Calculations on CO2 in Pa-3 (at 6 GPa) with r²SCAN+D3(BJ) (remark: doubtful) yield a hole mass (harmonic mean over directions) of 3.009 m_e.
With DFT (r2SCAN), we obtain for CaSbAsO6 in P-31m (remark: doubtful: two programs disagree under PBEsol) a hole mass (harmonic mean over directions) of 4.064 m_e.